Simulation summary

GaAlAs<sub>2</sub>(11-20) surface (space group P-3m1, #164), 11.2 Å thick film / r²SCAN / mean distance to the closest neighbouring atom 2.586 Å / extent of the slab's atomic coordinates along the surface normal 11.76 Å / shortest interatomic distance d<sub>min</sub> 2.578 Å
La<sub>2</sub>PdNiCu(110) surface (space group P2<sub>1</sub>/m, #11), 14.1 Å thick film / GGA-PBEsol / mean distance to the closest neighbouring atom 2.644 Å / extent of the slab's atomic coordinates along the surface normal 13.05 Å / shortest interatomic distance d<sub>min</sub> 2.467 Å
AgF<sub>3</sub>(100) surface (space group Pnma, #62), 8.6 Å thick film / GGA-PBEsol / mean distance to the closest neighbouring atom 1.940 Å / extent of the slab's atomic coordinates along the surface normal 8.190 Å / shortest interatomic distance d<sub>min</sub> 1.872 Å
Ga2PSb (space group I-42d), (110) surface, 12.3 Å film / HSE / mean distance to the closest neighbouring atom 2.427 Å / extent of the slab's atomic coordinates along the surface normal 10.95 Å / shortest interatomic distance d<sub>min</sub> 2.315 Å